Computed values

Sn11ReO24 (Pmmm) by HSEsol → computed band gap 1.20 eV
Pb2Bi2Se5 (P-3m1) by HSE06+D3 → V/N 27.5 Å3/atom